Computed values

TM predicts that the gold copper silicide Au$_3$Cu$_4$Si (P4/mmm) (at a pressure of 6 GPa) has a DOS within ~0.2 eV of E$_F$ of 0.297 states/eV per atom. HSE06+D3(BJ) predicts that Mo$_3$TaSe$_6$Te$_2$ (Cm) (+1% [100] uniaxial strain) has a DOS within ~0.4 eV of E$_F$ of 0.304 states/eV per atom.